Simulation summary

HISS run on NiNbP2 (nickel niobium phosphide) (space group P6_3/mmc), on the lattice of NiMoP2 finished: theoretical E_gap = 0.00 eV
evGW0@PBEsol run on arsenic trifluoride (space group Cmcm) finished: theoretical lowest direct band-gap energy E_dir = 7.316 eV